Calculated properties

uncovered (111) face of iridium, F atom (in F3S; bonded to S; one of 3 alike) of reacted SF4 (split into F3S (on Ir) and F (on Ir)), adsorbed at an areal density of 0.98/nm² by PBEsol ΔSCF on r2SCAN+rVV10 geometries (remark: not checked against measurements; other products may be lower) → shift in fluorine 1s binding energy, referred to the vacuum level by adding the adsorbate-free surface's work function, from the average for nonequivalent S-bonded F atoms in SF4 vapor -4.06 eV